First-principles data

trirutile NiTa₂O₆, temperature: 300 by Boltzmann equation in the hybrid HSE06 (remark: without scattering by spins) => HSE06-BTE ⟨κ_l⟩ at 300 K 6.61 W/(m K)
chalcopyrite ZnGeP2 (I-42d), temperature: 300 by Boltzmann equation in the hybrid HSE06 => HSE06-BTE ⟨κ_l⟩ at 300 K 40.76 W/(m K), lowest principal lattice thermal conductivity (LTC) at 300 K from an HSE06 phonon BTE calculation 40.20 W/(m K), κ_L,max/κ_L,min at 300 K (HSE06, BTE) 1.04, average fractional linewidth Γ/ω at T = 300 K from the HSE06 phonon BTE 0.70 %, wave-like tunneling fraction of κ_L at 300 K from the Boltzmann transport equation with HSE06 0.00 %; vs experimental value: thermal conductivity 36 W/(m K) (chalcopyrite, single crystal)
BaSr₃O₄ (#221), temperature: 300 by Boltzmann equation in the hybrid HSE06 => HSE06-BTE ⟨κ_l⟩ at 300 K 3.79 W/(m K), lowest principal lattice thermal conductivity (LTC) at 300 K from an HSE06 phonon BTE calculation 3.79 W/(m K), κ_L,max/κ_L,min at 300 K (HSE06, BTE) 1.00, average fractional linewidth Γ/ω at T = 300 K from the HSE06 phonon BTE 6.30 %, wave-like tunneling fraction of κ_L at 300 K from the Boltzmann transport equation with HSE06 8.44 %
NdZnSbO (#129), temperature: 300, grain: 20 by Boltzmann equation in the hybrid HSE06 => HSE06-BTE ⟨κ_l⟩ at 300 K 3.31 W/(m K), lowest principal lattice thermal conductivity (LTC) at 300 K from an HSE06 phonon BTE calculation 2.05 W/(m K), κ_L,max/κ_L,min at 300 K (HSE06, BTE) 1.93, average fractional linewidth Γ/ω at T = 300 K from the HSE06 phonon BTE 2.50 %, wave-like tunneling fraction of κ_L at 300 K from the Boltzmann transport equation with HSE06 4.00 %, HSE06 mean phonon thermal conductivity κ_ph from the Boltzmann transport equation at 300 K and 20 nm grain size 1.82 W/(m K)